First-principles data

Calculations on a neutral vacant Si site (VSi) in Ba3Fe3Si2TaO14 in #150 (46-atom host supercell) with BEEF-vdW (remark: not the ground state) yield a net μ_spin per cell of 28 μ_B and a largest atomic spin magnetic moment of 3.926 μ_B.
With PBEsol, we obtain for Cu substituting for Bi (CuBi) in eulytite (Bi4Si3O12) (1 out of 8) a net μ_spin per cell of 2 μ_B and a largest atomic spin magnetic moment of 0.799 μ_B.
With HLE16, we obtain for neutral I on the S site (IS) (site 1 of 2) in ZrS2I2 in #12 (30-atom host supercell) a net μ_spin per cell of 1 μ_B and a largest atomic spin magnetic moment of 0.467 μ_B.
Calculations on a neutral vacant Ga site (VGa) (site 1 of 3) in Cu4Ga3AlO8 in #10 (32-atom host supercell) with optB88-vdW yield a net μ_spin per cell of 3 μ_B and a largest atomic spin magnetic moment of 0.282 μ_B.
Calculations on a neutral Ge interstitial (Ge_i) in Ag2FeGeSe4 in #31 (32-atom host supercell) with PBEsol yield a net μ_spin per cell of 0.036 μ_B and a largest atomic spin magnetic moment of 3.020 μ_B.
Calculations on Sb substituting for Zn (next to 1 Se and 3 Te) in MgZn3Se2Te2 in P3m1 (1 in 12) with optB86b-vdW (remark: doubtful) yield a net μ_spin per cell of 0.446 μ_B and a largest atomic spin magnetic moment of 0.093 μ_B.
With PBEsol, we obtain for Ta substituting for Te in TeO3 in R-3c (25% Ta) a net μ_spin per cell of 0.973 μ_B and a largest atomic spin magnetic moment of 0.124 μ_B.
With r²SCAN, we obtain for In substituting for Ir (InIr) in IrRh2Ni5 in #139 (1 out of 4) (remark: doubtful) a net μ_spin per cell of 23.73 μ_B.
Calculations on a neutral vacant In site (VIn) in Li2InGaSe4 in #82 (40-atom host supercell) with PBE0 yield a net μ_spin per cell of 1 μ_B and a largest atomic spin magnetic moment of 0.128 μ_B.
Calculations on Sr substituting for La (SrLa) (site 2 of 3) in La2O3 in #148 (1 out of 12) with r²SCAN yield a net μ_spin per cell of 1 μ_B and a largest atomic spin magnetic moment of 0.128 μ_B.
Calculations on a neutral vacant P site (VP) (next to 1 Ga and 3 In) in In2Ga4P3Sb3 in #156 (48-atom host supercell) with r²SCAN (remark: doubtful) yield a net μ_spin per cell of 0.288 μ_B and a largest atomic spin magnetic moment of 0.032 μ_B.
With PBEsol+SOC, we obtain for a neutral Cl vacancy in RbMgIrCl6 in P312 (27-atom cell) a net μ_spin per cell of 0.924 μ_B, a largest atomic spin magnetic moment of 0.600 μ_B and a largest orbital moment magnitude on any atom of 0.319 μ_B.
Calculations on neutral H in an interstitial position (H_i) in Zn3SSe2 in #156 (36-atom host supercell) with r²SCAN yield a net μ_spin per cell of 1 μ_B and a largest atomic spin magnetic moment of 0.151 μ_B.
Calculations on Fe substituting for Pd (FePd) in KNaPdSe2 in #36 (1 out of 6) with r2SCAN+rVV10 yield a net μ_spin per cell of 4 μ_B and a largest atomic spin magnetic moment of 3.462 μ_B.
Calculations on Ge substituting for Al (GeAl) (site 1 of 5) in ScAl5N6 in #156 (1 out of 20) with r²SCAN yield a net μ_spin per cell of 1 μ_B and a largest atomic spin magnetic moment of 0.096 μ_B.
With PBEsol, we obtain for Fe substituting for Si (FeSi) in Bi2Si3O9 in #176 (1 out of 6) a net μ_spin per cell of 4 μ_B and a largest atomic spin magnetic moment of 2.833 μ_B.
With HSE06, we obtain for a neutral vacant O site (VO) in Ba3SiO in #74 (30-atom host supercell) (remark: doubtful) a net μ_spin per cell of 0.500 μ_B and a largest atomic spin magnetic moment of 0.014 μ_B.
Calculations on S substituting for I (SI) in LaFBrI in #160 (1 out of 7) with r2SCAN+D3(BJ) yield a net μ_spin per cell of 1 μ_B and a largest atomic spin magnetic moment of 0.712 μ_B.
With r2SCAN+rVV10, we obtain for Zr substituting for Fe (ZrFe) in rhombohedral BiFeO3 in #161 (1 out of 8) a net μ_spin per cell of 4 μ_B and a largest atomic spin magnetic moment of 3.879 μ_B.
Calculations on Ti substituting for Mn (TiMn) in Ge2MnSe4 in #166 (1 out of 4) with HSE06 yield a net μ_spin per cell of 11.57 μ_B and a largest atomic spin magnetic moment of 4.250 μ_B.
With PBEsol+D3, we obtain for a neutral vacant Li site (VLi) (12-fold site) in Li10N3Br in #187 (28-atom host supercell) a net μ_spin per cell of 1 μ_B and a largest atomic spin magnetic moment of 0.442 μ_B.
Calculations on neutral H in an interstitial position (H_i) in BaTiN2 in #129 (32-atom host supercell) with PBEsol (remark: doubtful) yield a net μ_spin per cell of 0.144 μ_B and a largest atomic spin magnetic moment of 0.015 μ_B.
With PBEsol, we obtain for a neutral vacant O site (VO) (site 1 of 2) in CsRbLa2O4 in #187 (32-atom host supercell) (remark: doubtful) a net μ_spin per cell of 0.267 μ_B and a largest atomic spin magnetic moment of 0.017 μ_B.
With r²SCAN, we obtain for N substituting for O (NO) (site 1 of 3) in Mg5ZnO6 in #155 (1 out of 24) a net μ_spin per cell of 1 μ_B and a largest atomic spin magnetic moment of 0.660 μ_B.